Computed values

- a Ga dangling bond (backed by three As) with Si in place of the Ga near the interface of Al2O3 on In0.5Ga0.5As(110), 1.1 Å into the In0.5Ga0.5As from interface 1, the upper (110) face of In0.5Ga0.5As against Al2O3: r²SCAN (remark: one site in one model; one charge is only metastable; the same calculation in HSE06 missed its lab check) thermodynamic charge-state transition energy (+2/+1) from the valence band top of In₀.₅Ga₀.₅As -0.22 eV